{"compound": "clean InP(110)", "system": "C atom (bonded to 3 H and C) of intact adsorbed EtSH, coverage 0.68 per nm²", "method": "r2SCAN+rVV10", "bond distance R(C–H) [angstrom]": 1.09, "d_C-C [angstrom]": 1.51, "height above the topmost non-hydrogen atom of the adsorbate-free surface [angstrom]": 3.4}
{"compound": "clean (100) surface of silicon with p(2×2) ordering of buckled dimers", "system": "C atom (bonded to H, C and S, and to Si of the surface; one of 2 alike) of intact adsorbed thiophene, coverage 0.85 per nm²", "method": "r2SCAN+rVV10", "bond distance R(C–H) [angstrom]": 1.09, "d_C-C [angstrom]": 1.56, "bond distance R(C–S) [angstrom]": 1.83, "length of the C-Si bond to the substrate [angstrom]": 1.96, "height above the topmost non-hydrogen atom of the adsorbate-free surface [angstrom]": 1.4}
{"compound": "gaseous methylsilane (SiH3Me)", "system": "C atom (bonded to 3 H and Si), isolated molecule", "method": "r2SCAN+rVV10", "bond distance R(C–H) [angstrom]": 1.09, "bond distance R(C–Si) [angstrom]": 1.87}
{"compound": "H/Si0.5Ge0.5(100)-(2×1) with two H per dimer, one on each atom", "system": "C atom (in CH3; bonded to 3 H, and to Si of the surface) of reacted CH2 (turned into CH3 (with H from the slab, on Si)), coverage 0.82 per nm²", "method": "r2SCAN+rVV10", "remark": "one random arrangement of the alloy; other products may be lower", "bond distance R(C–H) [angstrom]": 1.09, "length of the C-Si bond to the substrate [angstrom]": 1.88, "height above the topmost non-hydrogen atom of the adsorbate-free surface [angstrom]": 1.8}
{"compound": "bare Cu(111)", "system": "C atom (bonded to 2 H, O and C; one of 2 alike) of intact adsorbed ethylene glycol, coverage 1.14 per nm²", "method": "r2SCAN+rVV10", "bond distance R(C–H) [angstrom]": 1.10, "bond distance R(C–O) [angstrom]": 1.42, "d_C-C [angstrom]": 1.51, "height above the topmost non-hydrogen atom of the adsorbate-free surface [angstrom]": 3.1}
{"compound": "pristine W(110)", "system": "C atom (in C4H4; bonded to H and C, and to 2 W of the surface) of reacted thiophene (split into C4H4 (on W) and S (on W)), coverage 0.88 per nm²", "method": "r2SCAN+rVV10", "remark": "other products may be lower", "bond distance R(C–H) [angstrom]": 1.09, "d_C-C [angstrom]": 1.44, "closest C–W contact distance to the surface [angstrom]": 2.12, "maximum bond length r_max(C–W_surf) [angstrom]": 2.27, "height above the topmost non-hydrogen atom of the adsorbate-free surface [angstrom]": 1.8}
{"compound": "bare Ir(111)", "system": "C atom (in C6H5CoO; bonded to H, 2 C and Co; one of 5 alike) of the adsorbed product of the step CoCp(CO)2 → Co(C5H5)(CO)* + CO*, coverage 0.98 per nm²", "method": "r2SCAN+rVV10", "remark": "the product may have lower forms", "bond distance R(C–H) [angstrom]": 1.08, "d_C-C [angstrom]": 1.42, "bond distance R(C–Co) [angstrom]": 2.08, "height above the topmost non-hydrogen atom of the adsorbate-free surface [angstrom]": 3.5}
{"compound": "clean CoSi2(111) with the surface stacking sequence Si/Co/Si", "system": "C atom (bonded to 3 H and N; one of 4 alike) of intact adsorbed Hf(NEtMe)4, coverage 0.91 per nm²", "method": "r2SCAN+rVV10", "bond distance R(C–H) [angstrom]": 1.09, "bond distance R(C–N) [angstrom]": 1.48, "height above the topmost non-hydrogen atom of the adsorbate-free surface [angstrom]": 2.5}